DFT results

| Compound | Symmetry | Method | Spin polarisation of the current, negative for the minority spin [%] | Lowest plasma frequency of any direction [eV] | Highest plasma frequency of any direction [eV] | Resistivity times mean free path [10⁻¹⁶ Ω m²] | Resistivity times mean free path, along the best axis [10⁻¹⁶ Ω m²] | Resistivity times mean free path, along the worst axis [10⁻¹⁶ Ω m²] |
|---|---|---|---|---|---|---|---|---|
| Ta2FeAl3 | R-3m | DFT (r2SCAN) | 5 | 3.22 | 3.59 | 17.2 | 16.8 | 18.0 |
| L12 hafnium trialuminide | - | DFT (r2SCAN) | 0.00 | 7.38 | 7.38 | 9.0 | 9.0 | 9.0 |
| LuNi | Pnma | DFT (r2SCAN) | 0.00 | 3.05 | 4.46 | 14.2 | 11.1 | 24.0 |
| AcAl2 | Imma | DFT (r2SCAN) | 0.00 | 2.71 | 3.08 | 26.5 | 25.1 | 27.9 |
| RaAl4 | I4/mmm | DFT (r2SCAN) | 0.00 | 2.07 | 4.19 | 29.2 | 22.4 | 75.7 |
| VRu3Ir2 | P1 | DFT (r2SCAN) | 0.00 | 3.30 | 4.52 | 12.7 | 10.7 | 19.9 |
| tetragonal pentamolybdenum trisilicide | - | DFT (r2SCAN) | 0.00 | 3.21 | 3.51 | 16.1 | 15.3 | 18.0 |
| Ce2Ir3Al9 | Cmcm | DFT (r2SCAN) | 0.00 | 1.53 | 2.12 | 38.9 | 30.1 | 59.4 |
| Ta2OsAl3 | P63/mmc | DFT (r2SCAN) | 0.00 | 3.44 | 3.58 | 15.1 | 15.1 | 15.2 |
| ThAl3 | P63/mmc | DFT (r2SCAN) | 0.00 | 4.24 | 5.19 | 14.0 | 11.6 | 15.7 |
| WTcIr2 | Ama2 | DFT (r2SCAN) | 0.00 | 3.64 | 4.37 | 14.8 | 12.0 | 17.5 |
| TiRu4AlSi2 | P4/mmm | DFT (r2SCAN) | 0.00 | 3.30 | 4.45 | 18.5 | 17.1 | 22.1 |
| ZrRh3Ge2 | P63/mmc | DFT (r2SCAN) | 0.00 | 2.15 | 4.29 | 19.9 | 15.3 | 50.0 |
| MnNi3 | P63/mmc | DFT (r2SCAN) | 55 | 5.33 | 5.48 | 9.3 | 8.1 | 10.1 |
| L21 Cu2HfAl | - | DFT (r2SCAN) | 0.00 | 5.90 | 5.90 | 11.8 | 11.8 | 11.8 |
| HfCoRu2Al2 | P-3m1 | DFT (r2SCAN) | 0.00 | 3.59 | 4.11 | 16.5 | 15.0 | 20.8 |
| CaCo2Si2 | Pnma | DFT (r2SCAN) | 0.00 | 1.87 | 3.66 | 19.3 | 11.4 | 41.4 |
| Zr2IrAl3 | P63/mmc | DFT (r2SCAN) | 5 | 2.18 | 4.40 | 20.2 | 11.1 | 34.1 |
| TaNi | P4/nmm | DFT (r2SCAN) | 0.00 | 3.88 | 5.27 | 10.7 | 9.2 | 15.8 |
| Ru2GaAl | Fm-3m | DFT (r2SCAN) | 0.00 | 7.23 | 7.23 | 6.0 | 6.0 | 6.0 |
| TaCoSi | Pnma | DFT (r2SCAN) | 0.00 | 1.18 | 1.74 | 55.1 | 41.4 | 75.7 |
| HfNiAl | Imma | DFT (r2SCAN) | 0.00 | 3.77 | 4.27 | 11.8 | 11.2 | 12.2 |
| WRu6Si | P-6m2 | DFT (r2SCAN) | -10 | 3.17 | 3.61 | 14.5 | 12.5 | 15.8 |
| B2 ScRh | Pm-3m | DFT (r2SCAN) | 0.00 | 4.55 | 4.55 | 17.4 | 17.4 | 17.4 |
| Co5Al3 | Cmmm | DFT (r2SCAN) | 99 | 4.34 | 4.97 | 16.1 | 14.8 | 18.3 |
| LaNi2Ir3 | P6/mmm | DFT (r2SCAN) | 0.00 | 4.27 | 4.83 | 10.0 | 9.5 | 11.3 |
| MoBe2 | Fd-3m | DFT (r2SCAN) | 0.00 | 3.35 | 3.35 | 25.3 | 25.3 | 25.3 |
| Co3GaGe2 | P6/mmm | DFT (r2SCAN) | 0.00 | 2.10 | 4.66 | 21.3 | 11.0 | 39.8 |
| uranium trialuminide (UAl3) | I4/mmm | DFT (r2SCAN) | 0.00 | 2.68 | 4.32 | 18.1 | 12.5 | 23.5 |
| CsCl-type CoBe | - | DFT (r2SCAN) | -18 | 7.27 | 7.27 | 4.8 | 4.8 | 4.8 |
| MnP-type nickel monosilicide | Pnma | DFT (r2SCAN) | 0.00 | 5.06 | 5.71 | 12.9 | 10.9 | 15.2 |